DFT results

* F-43m GaAs(100) on Pnma SrSnO3(010), fit 2: r2SCAN+rVV10 with HSE06 band edges valence band offset of GaAs with respect to SrSnO$_3$ 1.86 eV, conduction band offset of GaAs with respect to SrSnO$_3$ -0.409 eV
* hexagonal Na$_3$P(0001)/rhombohedral Al$_2$O$_3$(0001): r2SCAN+rVV10 with HSE06 band edges valence band offset of Na$_3$P with respect to Al$_2$O$_3$ 2.63 eV, conduction band offset of Na$_3$P with respect to Al$_2$O$_3$ -4.41 eV
* rhombohedral Sr$_3$P$_2$O$_8$(0001)/cubic SrTiO$_3$(100): r2SCAN+rVV10 with HSE06 band edges valence band offset of Sr$_3$P$_2$O$_8$ with respect to SrTiO$_3$ -0.427 eV, conduction band offset of Sr$_3$P$_2$O$_8$ with respect to SrTiO$_3$ 3.77 eV
* rhombohedral InSe(0001)/cubic CeO$_2$(111): r2SCAN+rVV10 with HSE06 band edges valence band offset of InSe with respect to CeO$_2$ 1.24 eV, conduction band offset of InSe with respect to CeO$_2$ -1.11 eV
* monoclinic YTaO$_4$(001)/hexagonal ZnO(11$\bar{2}$0): r2SCAN+rVV10 with HSE06 band edges valence band offset of YTaO$_4$ with respect to ZnO -0.561 eV, conduction band offset of YTaO$_4$ with respect to ZnO 2.55 eV
* triclinic HfZrO$_4$(001) [baddeleyite (001)]/HfO$_2$(001) (Pbca), coincidence cell 3: r2SCAN+rVV10 with HSE06 band edges valence band offset of HfZrO$_4$ with respect to HfO$_2$ 0.297 eV, conduction band offset of HfZrO$_4$ with respect to HfO$_2$ -0.344 eV
* tetragonal CaO$_2$(001)/tetragonal SnO$_2$(110): r2SCAN+rVV10 with HSE06 band edges valence band offset of CaO$_2$ with respect to SnO$_2$ 2.01 eV, conduction band offset of CaO$_2$ with respect to SnO$_2$ 4.27 eV
* Fm-3m LiCl(100) on I41/a CaMoO4(001): r2SCAN+rVV10 with HSE06 band edges valence band offset of LiCl with respect to CaMoO$_4$ 0.634 eV, conduction band offset of LiCl with respect to CaMoO$_4$ 3.71 eV
* F-43m GaP(110) on I4/mmm RbAgO(110), fit 2: r2SCAN+rVV10 with HSE06 band edges valence band offset of GaP with respect to RbAgO -0.0403 eV, conduction band offset of GaP with respect to RbAgO -0.709 eV
* cubic CdTe(110)/cubic Si(110), coincidence cell 3: r2SCAN+rVV10 with HSE06 band edges valence band offset of CdTe with respect to Si -0.600 eV, conduction band offset of CdTe with respect to Si -0.424 eV [observed: the interface of Si with CdTe: valence band offset = 0.75 eV (in size, amorphous Si on cleaved CdTe, photoemission), conduction band offset = 0.42 eV (Si's edge is the higher, amorphous Si on cleaved CdTe, photoemission)]
* tetragonal NaMgAs(001)/hexagonal MoTe$_2$(0001): r2SCAN+rVV10 with HSE06 band edges valence band offset of NaMgAs with respect to MoTe$_2$ 0.816 eV, conduction band offset of NaMgAs with respect to MoTe$_2$ 1.36 eV
* orthorhombic Gd$_3$NbO$_7$(010)/tetragonal Sr$_2$TiO$_4$(001): r2SCAN+rVV10 with HSE06 band edges (remark: 4f levels left out) valence band offset of Gd$_3$NbO$_7$ with respect to Sr$_2$TiO$_4$ -0.679 eV, conduction band offset of Gd$_3$NbO$_7$ with respect to Sr$_2$TiO$_4$ 0.0463 eV
* orthorhombic Ba$_2$ZnAs$_2$(010)/fergusonite GdNbO$_4$(110): r2SCAN+rVV10 with HSE06 band edges (remark: 4f levels left out) valence band offset of Ba$_2$ZnAs$_2$ with respect to GdNbO$_4$ 3.37 eV, conduction band offset of Ba$_2$ZnAs$_2$ with respect to GdNbO$_4$ -0.696 eV
* R-3m KTbS2(0001) on I41/amd YPO4(100): r2SCAN+rVV10 with HSE06 band edges (remark: 4f levels left out) valence band offset of KTbS$_2$ with respect to YPO$_4$ 6.04 eV, conduction band offset of KTbS$_2$ with respect to YPO$_4$ 1.31 eV
* hexagonal CdS(11$\bar{2}$0)/tetragonal NbO$_2$(101): r2SCAN+rVV10 with HSE06 band edges valence band offset of CdS with respect to NbO$_2$ -1.47 eV, conduction band offset of CdS with respect to NbO$_2$ -0.798 eV
* fluorite ThO$_2$(110)/cubic ZnS(110): r2SCAN+rVV10 with HSE06 band edges valence band offset of ThO$_2$ with respect to ZnS -1.88 eV, conduction band offset of ThO$_2$ with respect to ZnS 0.743 eV
* cubic Ar(110)/monoclinic La$_2$Si$_2$O$_7$(001), coincidence cell 2: r2SCAN+rVV10 with HSE06 band edges valence band offset of Ar with respect to La$_2$Si$_2$O$_7$ -3.68 eV, conduction band offset of Ar with respect to La$_2$Si$_2$O$_7$ -0.212 eV
* Amm2 KNbO3(010) on Fd-3m Si(100): r2SCAN+rVV10 with HSE06 band edges valence band offset of KNbO$_3$ with respect to Si -3.15 eV, conduction band offset of KNbO$_3$ with respect to Si -0.975 eV
* monoclinic Li$_3$TaO$_4$(001)/cubic CdS(100): r2SCAN+rVV10 with HSE06 band edges valence band offset of Li$_3$TaO$_4$ with respect to CdS -1.39 eV, conduction band offset of Li$_3$TaO$_4$ with respect to CdS 2.66 eV
* tetragonal CuGaS$_2$(110)/trigonal Mg$_3$Nb$_6$O$_{11}$(11$\bar{2}$0): r2SCAN+rVV10 with HSE06 band edges valence band offset of CuGaS$_2$ with respect to Mg$_3$Nb$_6$O$_{11}$ -0.340 eV, conduction band offset of CuGaS$_2$ with respect to Mg$_3$Nb$_6$O$_{11}$ 0.663 eV
* perovskite CaSnO$_3$(010)/tetragonal BaTiO$_3$(100): r2SCAN+rVV10 with HSE06 band edges valence band offset of CaSnO$_3$ with respect to BaTiO$_3$ -0.708 eV, conduction band offset of CaSnO$_3$ with respect to BaTiO$_3$ 0.216 eV
* rhombohedral SnSb$_2$Te$_4$(0001)/cubic Si(111), coincidence cell 2: r2SCAN+rVV10 with HSE06 band edges valence band offset of SnSb$_2$Te$_4$ with respect to Si 0.218 eV, conduction band offset of SnSb$_2$Te$_4$ with respect to Si -0.680 eV
* cubic AlAs(110)/hexagonal K$_3$Bi(10$\bar{1}$0): r2SCAN+rVV10 with HSE06 band edges valence band offset of AlAs with respect to K$_3$Bi -1.43 eV, conduction band offset of AlAs with respect to K$_3$Bi 0.382 eV
* orthorhombic Si$_2$N$_2$O(110)/rhombohedral RhF$_3$(01$\bar{1}$2): r2SCAN+rVV10 with HSE06 band edges valence band offset of Si$_2$N$_2$O with respect to RhF$_3$ 0.356 eV, conduction band offset of Si$_2$N$_2$O with respect to RhF$_3$ 3.80 eV